r²SCAN+U gives NiMnCr₂O₆ (nickel manganese chromium oxide) (R3) an ω_max of 683 cm⁻¹, an average phonon frequency of 416 cm⁻¹, a Debye temperature Θ_D based on the mean phonon frequency ⟨ω⟩ of 799 K, a largest frequency gap in the phonon band structure of 18 cm⁻¹, a zero-point energy of 77.5 meV atom⁻¹ and a specific heat c_v at 298 K of 0.566 J g⁻¹ K⁻¹.
r²SCAN+U predicts that Tm2Mn2O7 (Fd-3m) has an ω_max of 759 cm⁻¹, an average phonon frequency of 382 cm⁻¹, a Debye temperature Θ_D based on the mean phonon frequency ⟨ω⟩ of 732 K, a largest frequency gap in the phonon band structure of 34 cm⁻¹, a zero-point energy of 71.0 meV atom⁻¹ and a specific heat c_v at 298 K of 0.363 J g⁻¹ K⁻¹.